[Boltzmann equation in the hybrid HSE06] monoclinic Li2SnSe3 in Cc, monoclinic: coherence (tunnelling) conductivity normalised to total κ_L at 300 K (HSE06 + BTE) = 2.96 %, highest-to-lowest directional ratio of lattice thermal conductivity κ_l at 300 K obtained by solving the BTE with HSE06 = 1.60, smallest principal value of the HSE06 BTE lattice thermal conductivity tensor at 300 K = 2.54 W m⁻¹ K⁻¹, HSE06 mean relative line width of the phonon modes at 300 K from the Peierls-Boltzmann equation = 1.87 %, directionally averaged HSE06 κ_L at 300 K = 3.1 W m⁻¹ K⁻¹
[Boltzmann equation in the hybrid HSE06] triclinic LiGaMo2O8 in P-1, triclinic: coherence (tunnelling) conductivity normalised to total κ_L at 300 K (HSE06 + BTE) = 45.44 %, highest-to-lowest directional ratio of lattice thermal conductivity κ_l at 300 K obtained by solving the BTE with HSE06 = 1.29, smallest principal value of the HSE06 BTE lattice thermal conductivity tensor at 300 K = 1.16 W m⁻¹ K⁻¹, HSE06 mean relative line width of the phonon modes at 300 K from the Peierls-Boltzmann equation = 7.95 %, directionally averaged HSE06 κ_L at 300 K = 1.29 W m⁻¹ K⁻¹
[Boltzmann equation in the hybrid HSE06] monoclinic CaV2O6 (calcium metavanadate) in C2/m, monoclinic: coherence (tunnelling) conductivity normalised to total κ_L at 300 K (HSE06 + BTE) = 11.55 %, highest-to-lowest directional ratio of lattice thermal conductivity κ_l at 300 K obtained by solving the BTE with HSE06 = 3.18, smallest principal value of the HSE06 BTE lattice thermal conductivity tensor at 300 K = 1.85 W m⁻¹ K⁻¹, HSE06 mean relative line width of the phonon modes at 300 K from the Peierls-Boltzmann equation = 3.78 %, directionally averaged HSE06 κ_L at 300 K = 3.65 W m⁻¹ K⁻¹
[Boltzmann equation in the hybrid HSE06] monoclinic Sr2LuPaO6 in P2_1/c, monoclinic: coherence (tunnelling) conductivity normalised to total κ_L at 300 K (HSE06 + BTE) = 12.62 %, highest-to-lowest directional ratio of lattice thermal conductivity κ_l at 300 K obtained by solving the BTE with HSE06 = 1.10, κ_L along the lowest-κ_L direction (HSE06, 300 K) = 3.32 W m⁻¹ K⁻¹, HSE06 mean relative line width of the phonon modes at 300 K from the Peierls-Boltzmann equation = 3.06 %, orientationally averaged κ_ph at T = 300 K from the BTE with HSE06 force constants = 3.48 W m⁻¹ K⁻¹
[Boltzmann equation in the hybrid HSE06] monoclinic Na3BiO4 in P2/c, monoclinic: coherence (tunnelling) conductivity normalised to total κ_L at 300 K (HSE06 + BTE) = 12.37 %, κ_lat anisotropy (most conductive over least conductive direction) at T = 300 K in HSE06 = 1.48, κ_L along the lowest-κ_L direction (HSE06, 300 K) = 2.03 W m⁻¹ K⁻¹, HSE06 average phonon linewidth-to-frequency ratio at 300 K = 3.5 %, orientationally averaged κ_ph at T = 300 K from the BTE with HSE06 force constants = 2.51 W m⁻¹ K⁻¹
[Boltzmann equation in the hybrid HSE06] orthorhombic CaSc2O4 (calcium scandate) in Pnma, orthorhombic: coherence (tunnelling) conductivity normalised to total κ_L at 300 K (HSE06 + BTE) = 10.29 %, highest-to-lowest directional ratio of lattice thermal conductivity κ_l at 300 K obtained by solving the BTE with HSE06 = 2.39, κ_L along the lowest-κ_L direction (HSE06, 300 K) = 4.64 W m⁻¹ K⁻¹, HSE06 mean relative line width of the phonon modes at 300 K from the Peierls-Boltzmann equation = 1.92 %, orientationally averaged κ_ph at T = 300 K from the BTE with HSE06 force constants = 6.80 W m⁻¹ K⁻¹
[Boltzmann equation in the hybrid HSE06] Föppl-structure lithium peroxide: coherence (tunnelling) conductivity normalised to total κ_L at 300 K (HSE06 + BTE) = 12.68 %, highest-to-lowest directional ratio of lattice thermal conductivity κ_l at 300 K obtained by solving the BTE with HSE06 = 1.19, smallest principal value of the HSE06 BTE lattice thermal conductivity tensor at 300 K = 4.39 W m⁻¹ K⁻¹, HSE06 mean relative line width of the phonon modes at 300 K from the Peierls-Boltzmann equation = 5.28 %, directionally averaged HSE06 κ_L at 300 K = 4.94 W m⁻¹ K⁻¹
[Boltzmann equation in the hybrid HSE06] tetragonal ordered ZnSe0.5S0.5 in P-4m2, tetragonal: coherence (tunnelling) conductivity normalised to total κ_L at 300 K (HSE06 + BTE) = 0.00 %, highest-to-lowest directional ratio of lattice thermal conductivity κ_l at 300 K obtained by solving the BTE with HSE06 = 1.16, κ_L along the lowest-κ_L direction (HSE06, 300 K) = 16.8 W m⁻¹ K⁻¹, HSE06 mean relative line width of the phonon modes at 300 K from the Peierls-Boltzmann equation = 1.40 %, orientationally averaged κ_ph at T = 300 K from the BTE with HSE06 force constants = 18.56 W m⁻¹ K⁻¹
[Boltzmann equation in the hybrid HSE06] orthorhombic magnesium germanium nitride: coherence (tunnelling) conductivity normalised to total κ_L at 300 K (HSE06 + BTE) = 0.43 %, highest-to-lowest directional ratio of lattice thermal conductivity κ_l at 300 K obtained by solving the BTE with HSE06 = 1.08, κ_L along the lowest-κ_L direction (HSE06, 300 K) = 64.2 W m⁻¹ K⁻¹, HSE06 mean relative line width of the phonon modes at 300 K from the Peierls-Boltzmann equation = 0.40 %, orientationally averaged κ_ph at T = 300 K from the BTE with HSE06 force constants = 67.02 W m⁻¹ K⁻¹
[Boltzmann equation in the hybrid HSE06] tetragonal SrV4O9 in P4/n, tetragonal: coherence (tunnelling) conductivity normalised to total κ_L at 300 K (HSE06 + BTE) = 6.17 %, HSE06 mean relative line width of the phonon modes at 300 K from the Peierls-Boltzmann equation = 1.39 %
[Boltzmann equation in the hybrid HSE06] monoclinic Sr2Zn2As3 in C2/m, monoclinic: coherence (tunnelling) conductivity normalised to total κ_L at 300 K (HSE06 + BTE) = 10.73 %, highest-to-lowest directional ratio of lattice thermal conductivity κ_l at 300 K obtained by solving the BTE with HSE06 = 1.70, smallest principal value of the HSE06 BTE lattice thermal conductivity tensor at 300 K = 1.63 W m⁻¹ K⁻¹, HSE06 average phonon linewidth-to-frequency ratio at 300 K = 2.1 %, orientationally averaged κ_ph at T = 300 K from the BTE with HSE06 force constants = 2.09 W m⁻¹ K⁻¹
[Boltzmann equation in the hybrid HSE06] rhombohedral NaLaSe2 in R-3m, rhombohedral: coherence (tunnelling) conductivity normalised to total κ_L at 300 K (HSE06 + BTE) = 3.07 %, highest-to-lowest directional ratio of lattice thermal conductivity κ_l at 300 K obtained by solving the BTE with HSE06 = 3.05, smallest principal value of the HSE06 BTE lattice thermal conductivity tensor at 300 K = 1.15 W m⁻¹ K⁻¹, HSE06 mean relative line width of the phonon modes at 300 K from the Peierls-Boltzmann equation = 2.80 %, directionally averaged HSE06 κ_L at 300 K = 2.73 W m⁻¹ K⁻¹